DFT results

When Zr-doped SnO$_{2}$ (P42/mnm, 3.12% of Sn sites substituted, 8.6×10²⁰ cm⁻³) (neutral dopants arranged periodically, fixed undoped r2SCAN cell, without spin-orbit interaction) is calculated with HSE06 on r2SCAN geometries (remark: not checked against measurements), the zone-folding-corrected conduction-band group velocity relative to the undoped band's, at the Fermi level that one electron per dopant would give is 0.98, the Bloch spectral weight of the unfolded CB where E$_{F}$ would lie if each dopant donated one electron is 96 %, the fraction of conduction-band weight on zirconium at the level one electron per dopant would fill to is 0.3 % and the projected weight of the undoped conduction band on the atom to be replaced, at the level one electron per dopant would reach is 1.8 %. We ran TASK on r2SCAN geometries on Al-doped Si (Fd-3m, 3.12 at.% substitutional Al, 1.5×10²¹ cm⁻³) (neutral dopants arranged periodically, fixed undoped r2SCAN cell, without spin-orbit interaction) (remark: not checked against measurements) and found that its band velocity at the Fermi surface normalized to the undoped band's (corrected for the dopant array's band folding) is 0.98, its spectral weight retained by the unfolded band at E$_{F}$ is 79 %, its proportion of the band's wavefunction weight on Al sites at E = E$_{F}$ is 6.3 % and its percentage contribution of the replaced atom to the undoped band at the Fermi level is 3.1 %. We ran r²SCAN on 4H-SiC (P63mc) with a substitutional Ga concentration of 1.0×10²¹/cm³ (2.08% of Si lattice sites) (neutral dopant in a periodic supercell, hexagonal site with 4 C neighbors, undoped r2SCAN lattice parameters, 3m site symmetry, without SOC) (remark: not checked against measurements; another form is close in energy, and other methods may prefer it) and found that its band velocity at the Fermi surface normalized to the undoped band's (corrected for the dopant array's band folding) is 0.90, its spectral weight retained by the unfolded band at E$_{F}$ is 84 %, its proportion of the band's wavefunction weight on Ga sites at E = E$_{F}$ is 4.0 % and its percentage contribution of the replaced atom to the undoped band at the Fermi level is 0.5 %. When 2H-WSe$_{2}$ (P63/mmc) substitutionally doped with arsenic to 6.7×10²⁰ cm⁻³ (2.08% of the selenium sites) (non-SOC calculation, bulk layered phase, ordered array of charge-neutral dopants, undoped lattice constants from r2SCAN+rVV10) is calculated with TASK on r2SCAN+rVV10 geometries (remark: not checked against measurements), the band velocity at the Fermi surface normalized to the undoped band's (corrected for the dopant array's band folding) is 0.97, the spectral weight retained by the unfolded band at E$_{F}$ is 82 %, the proportion of the band's wavefunction weight on As sites at E = E$_{F}$ is 3.6 % and the percentage contribution of the replaced atom to the undoped band at the Fermi level is 0.5 %. We ran r²SCAN on crystalline germanium (Fd-3m) with 3.4×10²⁰ cm⁻³ of indium impurities occupying 0.781% of the lattice sites (periodic neutral impurities, r2SCAN lattice of the undoped host, spin-orbit coupling neglected, conduction band minimum taken at the L point) (remark: not checked against measurements) and found that its band velocity at the Fermi surface normalized to the undoped band's (corrected for the dopant array's band folding) is 0.98, its spectral weight retained by the unfolded band at E$_{F}$ is 90 %, its proportion of the band's wavefunction weight on In sites at E = E$_{F}$ is 3.1 % and its percentage contribution of the replaced atom to the undoped band at the Fermi level is 0.8 %. We ran TASK on r2SCAN geometries on heavily gallium-doped ZnO (P63mc, 2.78% of the zinc replaced, 1.2×10²¹ dopant atoms/cm³) (neutral dopants arranged periodically, fixed undoped r2SCAN cell, without spin-orbit interaction) (remark: not checked against measurements) and found that its band velocity at the Fermi surface normalized to the undoped band's (corrected for the dopant array's band folding) is 1, its spectral weight retained by the unfolded band at E$_{F}$ is 98 %, its proportion of the band's wavefunction weight on Ga sites at E = E$_{F}$ is 2.6 % and its percentage contribution of the replaced atom to the undoped band at the Fermi level is 1.2 %. When tetragonal SnO$_{2}$ (P42/mnm) with 4.17% of the Sn atoms replaced by Nb (1.1×10²¹ cm⁻³) (neutral dopants arranged periodically, fixed undoped r2SCAN cell, without spin-orbit interaction) is calculated with HSE06 on r2SCAN geometries (remark: not checked against measurements), the zone-folding-corrected conduction-band group velocity relative to the undoped band's, at the Fermi level that one electron per dopant would give is 0.95, the Bloch spectral weight of the unfolded CB where E$_{F}$ would lie if each dopant donated one electron is 96 %, the fraction of conduction-band weight on niobium at the level one electron per dopant would fill to is 0.4 % and the projected weight of the undoped conduction band on the atom to be replaced, at the level one electron per dopant would reach is 2.3 %. When boron-doped SiGe (F-43m) with a dopant concentration of 3.7×10²⁰ atoms/cm³ (1.56% of the silicon replaced) (periodically doped ordered alloy, neutral impurities, r2SCAN cell parameters from before doping, excluding SOC) is calculated with TASK on r2SCAN geometries (remark: not checked against measurements), the band velocity at the Fermi surface normalized to the undoped band's (corrected for the dopant array's band folding) is 1, the spectral weight retained by the unfolded band at E$_{F}$ is 99 %, the proportion of the band's wavefunction weight on B sites at E = E$_{F}$ is 1.0 % and the percentage contribution of the replaced atom to the undoped band at the Fermi level is 0.6 %.